Calculated properties

optB86b-vdW gives a 4-layer stack of BN in Ab Ca Ab Ba stacking (sites lettered from the bottom, anions in capitals) (remark: not checked against measurements) a separation of the closest atomic planes of layers 1 and 2 (numbered bottom to top) of 3.256 Å, a separation of the closest atomic planes of layers 2 and 3 (numbered bottom to top) of 3.248 Å and a separation of the closest atomic planes of layers 3 and 4 (numbered bottom to top) of 3.275 Å. r²SCAN+rVV10 gives 4-layer MoSe2 with AbA CaC BcB CbC stacking (sites labeled bottom to top, uppercase for anions and lowercase for cations) a separation of the closest atomic planes of layers 1 and 2 (numbered bottom to top) of 3.252 Å, a separation of the closest atomic planes of layers 2 and 3 (numbered bottom to top) of 3.244 Å and a separation of the closest atomic planes of layers 3 and 4 (numbered bottom to top) of 3.253 Å. DFT-LDA predicts that few-layer WSe2 (N = 3, stacking order AbA BcB CbC) (sites labeled bottom to top, uppercase for anions and lowercase for cations) (remark: not checked against measurements) has a separation of the closest atomic planes of layers 1 and 2 (numbered bottom to top) of 3.083 Å and a separation of the closest atomic planes of layers 2 and 3 (numbered bottom to top) of 3.066 Å. optB86b-vdW predicts that a 5-layer stack of WS2 in AbA CaC AbA BaB AbA stacking (sites labeled bottom to top, uppercase for anions and lowercase for cations) (remark: not checked against measurements) has a separation of the closest atomic planes of layers 1 and 2 (numbered bottom to top) of 3.068 Å, a separation of the closest atomic planes of layers 2 and 3 (numbered bottom to top) of 3.066 Å, a separation of the closest atomic planes of layers 3 and 4 (numbered bottom to top) of 3.075 Å and a separation of the closest atomic planes of layers 4 and 5 (numbered bottom to top) of 3.077 Å. DFT-LDA predicts that a stack of MoS2, MoS2 and WS2 (bottom to top) in AbA CaC BcB stacking (sites lettered from the bottom, anions in capitals, strained to a common lattice) (remark: not checked against measurements) has a separation of the closest atomic planes of layers 1 and 2 (numbered bottom to top) of 2.890 Å and a separation of the closest atomic planes of layers 2 and 3 (numbered bottom to top) of 2.913 Å. DFT-LDA predicts that a 3-layer stack of WSi2N4 in AbBcBbA BcCaCcB CbBaBbC stacking (sites labeled bottom to top, uppercase for anions and lowercase for cations) (remark: not checked against measurements) has a separation of the closest atomic planes of layers 1 and 2 (numbered bottom to top) of 3.001 Å and a separation of the closest atomic planes of layers 2 and 3 (numbered bottom to top) of 2.851 Å. rev-vdW-DF2 gives a 6-layer MoS2 nanosheet in an AbA-BcB-CaC-AbA-BcB-CaC arrangement (sites labeled bottom to top, uppercase for anions and lowercase for cations) (remark: not checked against measurements) a separation of the closest atomic planes of layers 1 and 2 (numbered bottom to top) of 3.016 Å, a separation of the closest atomic planes of layers 2 and 3 (numbered bottom to top) of 3.015 Å, a separation of the closest atomic planes of layers 3 and 4 (numbered bottom to top) of 3.015 Å, a separation of the closest atomic planes of layers 4 and 5 (numbered bottom to top) of 3.015 Å and a separation of the closest atomic planes of layers 5 and 6 (numbered bottom to top) of 3.016 Å. DFT-LDA gives a stack of WSe2, MoSe2 and WSe2 (bottom to top) in AbA BcB CaC stacking (sites lettered from the bottom, anions in capitals, strained to a common lattice) (remark: not checked against measurements) a separation of the closest atomic planes of layers 1 and 2 (numbered bottom to top) of 3.056 Å and a separation of the closest atomic planes of layers 2 and 3 (numbered bottom to top) of 3.066 Å.